DFT (PBEsol) gives Ba2AuO3 (Immm) a lowest optical phonon at the zone centre (negative if imaginary) of 79.56 cm⁻¹.
rev-vdW-DF2 gives 1T-HfS2 (+1.2% uniaxial strain along [1-100]) a calculated smallest direct gap of 1.776 eV.
r2SCAN meta-GGA predicts that SrGe2Br5Cl (Cm) has a volume of 33.0 Å³ per atom.
DFT (PBEsol) gives LiAg3 (Pm-3m) (on the lattice of PtAg3) (remark: doubtful) a density of states within about 0.2 eV of the Fermi level of 0.335 states/eV per atom and a mean Fermi velocity of 9.352 10⁵ m/s.